Calculated properties

third transition state in the aqueous cleavage of the Ta-O bond of TaO(OH)2-OTaO(OH)2 (a cluster model of Ta2O5) by H2O2 (keeping its O-O bond), 3 further explicit waters, etchant at 1 mol/L, a path on which the metal first binds the new group; at this point: Ta-O forms and H transfer by ωB97M-V/SMD//B3LYP-D4 → Ta-O Wiberg bond order (bond to the leaving group) 0.96, partial charge on the central Ta from IAO population analysis 2.01 e, leaving-oxygen IAO charge -0.81 e, Wiberg bond index of the forming Ta–O bond 0.23
first intermediate in the aqueous cleavage of the Ta-O bond of TaO(OH)2-OTaO(OH)2 (a cluster model of Ta2O5) by two HF, 3 further explicit waters, etchant at 1 mol/L, its parts already together, a path on which the metal first binds the new group; at this point: with the bond whole and a new group other than water on the metal by ωB97M-V/SMD//B3LYP-D4 → Ta-O Wiberg bond order (bond to the leaving group) 0.77, partial charge on the central Ta from IAO population analysis 2.03 e, leaving-oxygen IAO charge -0.79 e, new-bond Ta–F Wiberg index 0.63
second transition state for cleavage of the Ta–O bond in the Ta2O5 cluster model TaO(OH)2-OTaO(OH)2 by HF2⁻ in water, 3 further explicit waters, etchant at 1 mol/L, a path on which the metal first binds the new group; at this point: Ta-F forms and H transfer by ωB97M-V/SMD//B3LYP-D4 → Ta-O Wiberg bond order (bond to the leaving group) 0.89, partial charge on the central Ta from IAO population analysis 1.97 e, leaving-oxygen IAO charge -0.84 e
first intermediate in H2SO4-induced Ta–O bond rupture in water for a TaO(OH)2–OTaO(OH)2 cluster representing Ta2O5, 3 further explicit waters, etchant at 1 mol/L, its parts already together, a path on which the metal first binds the new group; at this point: with the bond whole and a new group other than water on the metal by ωB97M-V/SMD//B3LYP-D4 → Ta-O Wiberg bond order (bond to the leaving group) 0.84, partial charge on the central Ta from IAO population analysis 1.99 e, leaving-oxygen IAO charge -0.79 e